First-principles data

We ran HSE06@PBE on the (110) GeS2-II surface (film thickness 11.8 Å) and found that its electron affinity is 4.2 eV. When a Cu-on-Ag substitution in Mg2AgZn (Fm-3m) (1-in-8 replacement) is calculated with PET-OMat-S (machine-learned potential), the substitution energy is 0.3 eV.